Calculated properties

compound & space group & system & theory & remark & ¹³⁹La isotropic hyperfine coupling constant [MHz] & lanthanum-139 axial hyperfine parameter b (with A∥ = a + 2b) [MHz] \\
\hline
hexagonal lanthanum oxide & P-3m1 & pair made of a La-site vacancy and substitutional N on the O site (V_La–N_O), charge -3, spin 1/2, on the O site with 6 La at a mean 2.73 Å, about C1 symmetry, nucleus: La with 6 O at 2.38 to 2.75 Å and 1 N at 2.74 Å, 2.74 Å from the atom with the most spin, mean of 2 alike & DD-PBE0 on HSE06 geometries & the isotropic part lacks core polarization & -14.7 & 1.66 \\